We ran HSE06 ΔSCF on r²SCAN+rVV10 geometries on a surface Zr atom (bonded to 6 O, and to Cl of the adsorbate; 1.3 Å below the adsorbate-free surface's top heavy atom; one of 4 alike) beside reacted GeCl4 (split into Cl3Ge (on O and Zr) and Cl (on Zr)) on bare monoclinic ZrO2(-111) (coverage 0.75 per nm²) (remark: its lab check passed, but had no case like this; its calibration, in a metal, may not carry over; other products may be lower; less sure for a transition metal in a compound) and found that its Zr 3d5/2 binding energy (referenced to the vacuum level of the adsorbate-free surface, calibrated to one measured line) is 186.83 eV.